Simulation summary

* AlGeRe (space group No. 107), (110) surface plane: r2SCAN work function 4.36 eV